RuFeNi4 in Pmmm | PBEsol+DMFT | calculated band gap 0.00 eV